Computed values

| formula | system | method | remark | result |
|---|---|---|---|---|
| SiMe3(OEt) adsorbed on diamond(100)-(2×1), with one H on each dimer atom | coverage 0.99 per nm², intact | rev-vdW-DF2//r²SCAN+rVV10 | not checked against measurements | adsorption energy (negative if bound) -0.43 eV |
| single gas-phase pair of neutral Cl and Ar atoms | lowest potential curve found, separated-atom asymptote set to zero | scalar-relativistic MP2 | not checked against measurements | interaction energy (0.5 Å apart) 742.1 eV; interaction energy (0.6 Å apart) 455.3 eV; interaction energy (0.7 Å apart) 301.3 eV; interaction energy (0.8 Å apart) 203.5 eV; interaction energy (0.9 Å apart) 133.5 eV; interaction energy (1 Å apart) 86.22 eV |
| BH₃ on F-precovered Mo(110) (10.7 F/nm²) | simulation cell of 1.12 nm² in the surface plane | RPBE//rev-vdW-DF2 | the same calculation in rev-vdW-DF2 missed its lab check on clean surfaces; the layer rearranges into a higher form than its reference, and a lower one may exist; the layer has a lower arrangement that the search missed | adsorption energy (negative if bound) -2.08 eV; change in adsorption energy from the clean surface (positive if weaker) 0.36 eV |
| Al-doped HfO₂/SiO₂/Si(001) | Si atom (bonded to 4 O at 1.60 to 1.63 Å; 2.4 Å into the amorphous SiO2 from the SiO2/HfO2 interface nearest the channel's upper face) in a stack | HSE06 ΔSCF | atoms' shifts narrowly missed their lab check; one small model of the interface; the frozen core made Si's shifts 12% too large in test molecules; includes this model's interface dipole | core-level Si 2p binding-energy shift (relative to the mean line inside the Si) 3.50 eV |